Simulation summary

crystal	symmetry	case	functional	remark	ionization potential [eV]
rhombohedral Sb₂SSe₂	R3m, rhombohedral	sheet, 3-layer-thick film	TASK	doubtful	5.82
orthorhombic silver(I) selenate(001) surface	Fddd, orthorhombic	9.4 Å thick	BLYP+D3(BJ)	-	6.08
rhombohedral SnGeSeTe(112̄0) surface	R3m, rhombohedral	8.4 Å thick	DFT-r2SCAN	-	4.94
trigonal Pb₅SnS₄Se₂(101̄0) surface	P3̄m1, trigonal	10.9 Å thick	DFT-PBEsol	-	4.66